Simulation summary

- ZB GaAs, Au(Ga) defect, net magnetization 1 μB (q = -1), 0 μB (q = -2): DFT-r2SCAN mass-weighted lattice relaxation ΔQ between the -1 and -2 charge states 2.20 amu^½ Å, largest atomic displacement between the -1 and -2 charge states 0.07 Å
- HfZrO4 (space group Pc), Fe on Hf's site, net spin 4 μB at charge +2 and 5 μB at charge +1, in a metastable form at charge +2: DFT-HSE06 (remark: the same atoms are lower as another defect; may be a broken-symmetry spin state; the spin is unsure) mass-weighted lattice relaxation ΔQ between the +2 and +1 charge states 3.15 amu^½ Å, largest atomic displacement between the +2 and +1 charge states 0.16 Å
- zinc-blende AlAs (space group F-43m), Ti on Al's site, net spin 1 μB at charge 0 and 2 μB at charge -1: HISS mass-weighted lattice relaxation ΔQ between the 0 and -1 charge states 1.34 amu^½ Å, largest atomic displacement between the 0 and -1 charge states 0.06 Å
- H_i near the interface of In₀.₅Ga₀.₅As grown pseudomorphically on InP(001), 3.1 Å into the In₀.₅Ga₀.₅As layer from interface 1, coordination 1 As (q = +1) and 1 Ga (q = -1): DFT-HSE06 (remark: one site in one model; one charge is only metastable; this method missed its lab check; includes rebonding) 1D configuration coordinate offset ΔQ, charge states +1/-1 12.2 amu^½ Å
- zinc-blende ZnSe (space group F4̄3m), Pb(Zn) defect, net magnetization 0 μB (q = +2), 1 μB (q = +1): DFT-r2SCAN mass-weighted lattice relaxation ΔQ between the +2 and +1 charge states 2.39 amu^½ Å, largest atomic displacement between the +2 and +1 charge states 0.10 Å
- interstitial H near the interface of Al2O3 on 4H-SiC(0001), 0.4 Å into the amorphous Al2O3 from interface 2, the C face, (000-1), of 4H-SiC against Al2O3, bonded to 1 C at charge +1, bonded to 1 C at charge -1: DFT-HSE06 (remark: one site in one model; includes a wider rearrangement of the stack; this method missed its lab check; includes rebonding) 1D configuration coordinate offset ΔQ, charge states +1/-1 17.3 amu^½ Å
- N_O near the a-Al₂O₃/a-InGaZn₄O₇ interface, at a depth of 2.2 Å in amorphous InGaZn₄O₇ from interface 1, 4-fold coordinated by Zn: DFT-HSE06 (remark: one site in one model; a metastable level; the glass itself may hold the carrier; includes a wider rearrangement of the stack; not converged with the cell's size; this method missed its lab check; includes rebonding) 1D configuration coordinate offset ΔQ, charge states +2/+1 20.6 amu^½ Å
- hexagonal La2O3 (space group P-3m1), Ti on La's site, net spin 0 μB at charge -1 and 1 μB at charge -2: DD-r2SCAN (remark: the spin is unsure; a lower electronic state was found) mass-weighted lattice relaxation ΔQ between the -1 and -2 charge states 2.81 amu^½ Å, largest atomic displacement between the -1 and -2 charge states 0.32 Å